Simulation summary

Q: What does LDA give for Si3CSn2 (P3m1, trigonal) (+1.5% biaxial strain in the (0001) plane)?
A: The computed band-gap energy is 0.0 eV.

Q: What does r²SCAN give for a 2D form of ZrHfN2Br2 (+1.5% uniaxial strain in its plane, at right angles to a shortest lattice vector)?
A: The electron band mass is 0.57 m_0.